Calculated properties

We ran r2SCAN+U on Pu4Cs3Br12 [Im-3] and found that its magnitude of ms(Pu) with SOC is 5.25 μ_B and its total spin moment M_spin with spin–orbit coupling (SOC) is 22.46 μB per formula unit.
When EuCmZrVO6 [Cm] is calculated with r2SCAN+U, the magnitude of ms(Eu) with SOC is 6.49 μ_B, the abs(ms) on Cm (SOC) is 6.18 μ_B, the magnitude of ms(V) with SOC is 1.65 μ_B and the total spin moment M_spin with spin–orbit coupling (SOC) is 2.14 μB per formula unit.
We ran DFT-r2SCAN on AlRhVHf [F-43m] and found that its magnitude of ms(V) with SOC is 2.40 μ_B and its total spin moment M_spin with spin–orbit coupling (SOC) is 3.00 μB per formula unit.
We ran r2SCAN+rVV10 on PuPbAgSe3 [P21/m] and found that its magnitude of ms(Pu) with SOC is 4.61 μ_B and its total spin moment M_spin with spin–orbit coupling (SOC) is 4.83 μB per formula unit.
We ran r2SCAN+U on Co3Sb4O6F6 [R3] and found that its magnitude of ms(Co) with SOC is 2.62 μ_B.
When CmSiBO5 [P31] is calculated with DFT-r2SCAN, the abs(ms) on Cm (SOC) is 6.29 μ_B and the total spin moment M_spin with spin–orbit coupling (SOC) is 2.28 μB per formula unit.
We ran DFT-r2SCAN on Cr3Mo2W [Cmmm] and found that its magnitude of ms(W) with SOC is 0.27 μ_B, its magnitude of ms(Mo) with SOC is 0.37 μ_B, its magnitude of ms(Cr) with SOC is 0.60 μ_B and its total spin moment M_spin with spin–orbit coupling (SOC) is 0.57 μB per formula unit.
We ran DFT-r2SCAN on Ni2MnW [I4/mmm] and found that its magnitude of ms(W) with SOC is 0.50 μ_B, its magnitude of ms(Mn) with SOC is 2.76 μ_B and its total spin moment M_spin with spin–orbit coupling (SOC) is 2.32 μB per formula unit.
We ran DFT-r2SCAN on Zn5TaTi6 [Immm] and found that its magnitude of ms(Ta) with SOC is 0.18 μ_B.
We ran DFT-r2SCAN on U2PaCs3O9 [P-3m1] and found that its magnitude of ms(U) with SOC is 0.87 μ_B.
When MnHgCs2Cl6 [Fm-3m] is calculated with r2SCAN+U+rVV10, the magnitude of ms(Mn) with SOC is 4.44 μ_B.
When NpLiSb2O8 [Cmmm] is calculated with r2SCAN+U, the magnitude of ms(Np) with SOC is 1.69 μ_B.
We ran r2SCAN+U on Rb2Np3RuO12 [P-1] and found that its magnitude of ms(Ru) with SOC is 1.03 μ_B and its total spin moment M_spin with spin–orbit coupling (SOC) is 2.92 μB per formula unit.
We ran DFT-r2SCAN on Mn2RuPt9 [P4/mmm] and found that its magnitude of ms(Mn) with SOC is 4.11 μ_B, its magnitude of ms(Ru) with SOC is 2.05 μ_B and its total spin moment M_spin with spin–orbit coupling (SOC) is 13.10 μB per formula unit.
When Al4IrCeSi2 [P4/mmm] is calculated with DFT-r2SCAN, the magnitude of ms(Ce) with SOC is 0.91 μ_B.
When NpLa2Li3S6 [C2/m] is calculated with DFT-r2SCAN, the magnitude of ms(Np) with SOC is 3.46 μ_B.
When Ba2CuMgSb2F14 [P-1] is calculated with DFT-r2SCAN, the magnitude of ms(Cu) with SOC is 0.76 μ_B and the total spin moment M_spin with spin–orbit coupling (SOC) is 1.00 μB per formula unit.
We ran r2SCAN+U on PuP2IO8 [C2/m] and found that its magnitude of ms(Pu) with SOC is 3.40 μ_B and its magnitude of ms(I) with SOC is 0.13 μ_B.
We ran DFT-r2SCAN on PaSc3Li4S8 [R-3m] and found that its magnitude of ms(Pa) with SOC is 0.80 μ_B.
We ran DFT-r2SCAN on WMg2CuO6 [P1] and found that its magnitude of ms(Cu) with SOC is 0.63 μ_B.
When GaAuV [P21/m] is calculated with DFT-r2SCAN, the magnitude of ms(V) with SOC is 1.57 μ_B.
We ran r2SCAN+U on PuInCl4 [C2/c] and found that its magnitude of ms(Pu) with SOC is 4.54 μ_B and its total spin moment M_spin with spin–orbit coupling (SOC) is 4.85 μB per formula unit.
When UNiGe [Pnma] is calculated with DFT-r2SCAN, the magnitude of ms(U) with SOC is 1.96 μ_B.
When NpLaTl2Se4 [P2/m] is calculated with r2SCAN+rVV10, the magnitude of ms(Np) with SOC is 3.59 μ_B.